Simulation summary

r2SCAN+rVV10 run on GaNiPtSc [P6₃mc, hexagonal], (101̄0) surface, 3.6 Å slab finished: work function = 3.79 eV
hybrid DFT (HSE06) run on GaNi₂La, (10-10) film, film thickness ~11 Å, plane indexed on the ordered lattice, Y replacing the outermost La atoms finished: work function = 3.70 eV
r2SCAN+rVV10 run on Co₄LaCaGe₄ [P4/mmm, tetragonal], (101) surface, 7.4 Å slab finished: work function = 4.40 eV
DFT (PBEsol) run on CuNi [C2/m, monoclinic], (001) surface, 12.7 Å slab finished: work function = 4.67 eV
DFT (PBEsol) run on Ir₄In₂CaGe₄ [I4̄2m, tetragonal], (100) surface, 10.3 Å slab finished: work function = 4.62 eV
DFT (r2SCAN) run on Ni3Sb [Pm-3m], (111) surface, 6.4 Å film finished: work function = 4.61 eV
HSE03 run on Ni2Si [P-62m], (10-10) surface, 11.1 Å film finished: work function = 4.95 eV [measured: Ni2Si (Pnma): work function = 4.9 eV]
r2SCAN+SOC run on ZrGe₃ [Cmcm, orthorhombic], (001) surface, 5.7 Å slab finished: work function = 4.45 eV
DFT (PBEsol) run on Ga₃Ag₃Mg, (10-11) film, film thickness ~13 Å, plane indexed on the ordered lattice, Cu replacing the outermost Ag atoms finished: work function = 4.33 eV
optPBE-vdW run on Pt₄BaSi₄ [I4/m, tetragonal], (100) surface, 12.7 Å slab finished: work function = 4.39 eV
DFT (r2SCAN) run on Zr₂YCa₃N₆, (010) film, approximately 10 Å in thickness, {11-20}-oriented in the parent hexagonal frame, strontium in place of the outermost calcium finished: work function = 3.33 eV
DFT (PBEsol) run on Ga₃NiIr₂Ti₃ [P6̄2m, hexagonal], (101̄0) surface, 6.1 Å slab finished: work function = 4.50 eV
DFT (PBEsol) run on Zr3PdZn2 [P4/mmm], (110) surface, 9.4 Å film finished: work function = 4.18 eV
DFT (PBEsol) run on BiMnCa₂O₆ [C2/m, monoclinic], (010) surface, 11.1 Å slab (remark: not the ground state; doubtful) finished: work function = 4.89 eV
r2SCAN+SOC run on Ba8Ca [I4/mmm], (001) surface, 9.4 Å film finished: work function = 2.29 eV
DFT (r2SCAN) run on CsSnBi [P63mc], (10-10) surface, 11.9 Å film finished: work function = 2.99 eV
DFT (PBEsol) run on Y2CoSi2 [C2/m], (010) surface, 8.2 Å film finished: work function = 3.73 eV
DFT (PBEsol) run on NiPt₂CoFe₂ [P4mm, tetragonal], (110) surface, 7.5 Å slab finished: work function = 5.01 eV
rev-vdW-DF2 run on CaCuPtGe2 [I-4m2], (100) surface, 6.3 Å film finished: work function = 4.10 eV
DFT (PBEsol) run on MgYRh4Sb2 [R-3m], (11-20) surface, 11.1 Å film finished: work function = 3.95 eV
DFT (r2SCAN) run on Au₄Nb [R3̄m, rhombohedral], (101̄1) surface, 10.0 Å slab finished: work function = 4.84 eV
DFT (PBEsol) run on Nb2Ni3Si [P63/mmc], (10-10) surface, 12.5 Å film finished: work function = 4.25 eV
DFT (PBEsol) run on BiSc₆Se₃ [P2₁/m, monoclinic], (100) surface, 10.0 Å slab finished: work function = 2.99 eV
r2SCAN+SOC run on GaInYLa [P4mm, tetragonal], (110) surface, 13.0 Å slab finished: work function = 3.42 eV
DFT (PBEsol) run on ZnCr₄C₂P [P6̄m2, hexagonal], (112̄0) surface, 7.2 Å slab finished: work function = 4.49 eV
DFT (PBEsol) run on Mg2CuNiGe2, (010) film, about 12 Å thick ({001} on the underlying tetragonal axes), with Cd for the outermost Mg finished: work function = 4.32 eV
hybrid DFT (HSE06) run on MgYAl, (10-10) film, about 9 Å thick, with Sc for the outermost Y finished: work function = 3.92 eV
HSE12s run on Sc3Ga [Pm-3m], (111) surface, 10.0 Å film finished: work function = 3.72 eV
HLE17 run on BiCa₂As [P4/mmm, tetragonal], (110) surface, 7.5 Å slab finished: work function = 4.42 eV
WC run on SnCuSb [F4̄3m, cubic], (110) surface, 4.6 Å slab finished: work function = 4.44 eV
r2SCAN+SOC run on La₃GeS₂ [Immm, orthorhombic], (001) surface, 6.3 Å slab finished: work function = 2.12 eV
DFT (r2SCAN) run on IrLaMgGe₂ [I4̄m2, tetragonal], (100) surface, 12.5 Å slab finished: work function = 3.62 eV